Calculated properties

Crystal  Space group  System  Functional  Remark  Smallest-magnitude principal value of the ²⁷Al hyperfine tensor [MHz]  Aluminum-27 A-tensor principal value ranked second by magnitude [MHz]  ²⁷Al principal hyperfine constant A_ii (largest in magnitude) [MHz]
α-Al2O3  R-3c  C on O's site next to Cl on O's site, charge 0, spin 1/2, about C1 symmetry, nucleus: Al with 3 O at 1.76 to 1.87 Å, 1 C at 1.97 Å and 1 Cl at 2.19 Å, 1.97 Å from the atom with the most spin  DFT-HSE06  the isotropic part lacks core polarization  32.5  32.8  47.7
AlN  -  O dopant on a N site complexed with a B dopant on an Al site, charge 0, spin 1/2, about Cs symmetry, nucleus: Al with 4 N at 1.87 to 1.90 Å, 4.82 Å from the atom with the most spin, mean of 2 alike  DFT-HSE06  the isotropic part lacks core polarization  15.0  15.0  17.5